Task: estimate the r2SCAN with HSE06 band edges result for Cl on O's site in ZnWO3F2 [Cmcm] (site 8f at 0 0.16 0.11, in the growth that favours it most).
Answer: formation energy for EF in the middle of the band gap 0.08 eV

Task: estimate the r2SCAN+rVV10 with HSE06 band edges result for Be on B's site in Sn5(BF4)F9 [P21/c] (in the growth that favours it most).
Answer: formation energy for EF in the middle of the band gap 0.26 eV

Task: estimate the r2SCAN+rVV10 with HSE06 band edges result for Pb on Bi's site in Bi6WO12 [R-3] (in the growth that favours it most).
Answer: formation energy for EF in the middle of the band gap 0.05 eV

Q: What does r2SCAN with HSE06 band edges give for W(Sb) in Sr3Ga3SbSi2O14 [No. 150] (in the growth environment that most promotes this defect)?
A: The formation energy for EF in the middle of the band gap is -0.61 eV.